Simulation summary

We ran LAK on r²SCAN geometries on an O atom (bonded to 3 In and 1 Ga; 3.11 Å from the defect) at an O vacancy (charge +2; the missing O was bonded to 2 In and 1 Ga; nearest metals Ga at 2.0 Å, In at 2.2 Å, In at 2.5 Å, Ga at 3.3 Å and Zn at 3.6 Å) in amorphous phase of In-Ga-Zn-O with 2:1:2 cation stoichiometry (remark: such values missed their lab check; a learned potential made the glass; includes a lasting rearrangement of the glass) and found that its ¹⁷O C_Q is 2.06 MHz. We ran r²SCAN on an O atom (bonded to 1 Ga and 2 Zn; 2.85 Å from the defect) at an O vacancy holding two H (charge 0; as two H on metals; the missing O was bonded to 1 Ga and 3 Zn; nearest metals Ga at 1.6 Å, Zn at 2.1 Å, Zn at 2.2 Å, Zn at 3.0 Å and Zn at 3.5 Å) in amorphous Ga-Zn-O with Ga:Zn = 1:5 (remark: such values missed their lab check; a learned potential made the glass; includes a lasting rearrangement of the glass) and found that its ¹⁷O C_Q is 4.72 MHz and its EFG asymmetry parameter η is 0.19. When an O atom (bonded to 3 In and 1 Ga; 2.78 Å from the defect) at interstitial H (charge -1; as a hydroxyl; nearest metals In at 2.6 Å, In at 2.6 Å, In at 2.6 Å, Ga at 2.8 Å and In at 2.9 Å) in amorphous In-Ga oxide (In:Ga = 2:1) is calculated with LAK on r²SCAN geometries (remark: such values missed their lab check; a learned potential made the glass; it may ionize in a larger cell; metals trap two of the electrons, and in HSE06 such forms are almost never as stable as charge +1), the ¹⁷O C_Q is 1.67 MHz. When an O atom (bonded to 1 In and 2 Ga; 3.85 Å from the defect) at an O vacancy (charge 0; the missing O was bonded to 2 In, 1 Ga and 1 Zn; nearest metals In at 1.9 Å, Ga at 2.2 Å, Zn at 2.4 Å, In at 2.8 Å and Ga at 3.5 Å) in amorphous In-Ga-Zn oxide (In:Ga:Zn = 2:3:1) is calculated with HSE06 on r²SCAN geometries (remark: such values missed their lab check; a learned potential made the glass), the ¹⁷O C_Q is 5.58 MHz. When an O atom (bonded to 1 In, 1 Ga and 2 Zn; 3.94 Å from the defect) at interstitial H (charge +1; as a hydroxyl; nearest metals In at 2.6 Å, In at 2.6 Å, In at 2.7 Å, In at 2.7 Å and In at 2.8 Å) in amorphous In-Ga-Zn oxide (In:Ga:Zn = 5:1:3) is calculated with LAK on r²SCAN geometries (remark: such values missed their lab check; a learned potential made the glass), the ¹⁷O C_Q is 2.61 MHz. When an O atom (of a hydroxyl; neighbours Zn at 1.97 Å (which has 4 O), Zn at 2.06 Å (4 O), Ga at 2.10 Å (5 O); H at 0.984 Å; 0.98 Å from the defect) at interstitial H (charge +1; as a hydroxyl; nearest metals Zn at 2.3 Å, Zn at 2.5 Å, Ga at 2.7 Å, Ga at 3.0 Å and In at 3.0 Å) in non-crystalline InGaZnO4 formed by cooling at 270 kelvin per picosecond is calculated with LAK on r²SCAN geometries (remark: such values missed their lab check; a learned potential made the glass; the sign means little, as η is near 1), the ¹⁷O C_Q is -4.53 MHz and the EFG asymmetry parameter η is 0.77. We ran HSE06 on r²SCAN geometries on an O atom (bonded to 3 In and 1 Zn; to 2 In and 2 Zn without the defect; 3.05 Å from the defect) at an O vacancy holding one H (charge -1; as H on metal; the missing O was bonded to 1 In and 3 Zn; nearest metals Zn at 1.9 Å, Zn at 2.1 Å, In at 2.3 Å, Zn at 2.4 Å and Zn at 2.8 Å) in amorphous In-Zn-O with In:Zn = 1:2 (remark: such values missed their lab check; a learned potential made the glass; it may ionize in a larger cell; metals trap two of the electrons, and in HSE06 such forms are almost never as stable as charge +1) and found that its ¹⁷O C_Q is 2.39 MHz. We ran LAK on r²SCAN geometries on an O atom (neighbours Zn at 1.92 Å (which has 3 O), Zn at 1.94 Å (4 O), In at 2.13 Å (6 O); 3.17 Å from the defect) at interstitial H (charge -1; as H on metal; nearest metals Zn at 1.7 Å, Zn at 1.7 Å, Zn at 1.7 Å, Zn at 3.3 Å and Zn at 3.4 Å) in amorphous In-Zn-O with In:Zn = 1:5 (remark: such values missed their lab check; a learned potential made the glass; usually not the lowest form at this charge) and found that its ¹⁷O C_Q is -1.83 MHz and its EFG asymmetry parameter η is 0.74.